formula  symmetry  theory  elastic stiffness constant C33 [GPa]  elastic stiffness constant C44 [GPa]  elastic stiffness constant C66 [GPa]
half-Heusler GdPdBi  -  B3LYP  117  36.7  36.7
diberyllium carbide (Be2C)  Fm-3m  PBE0  613  220  220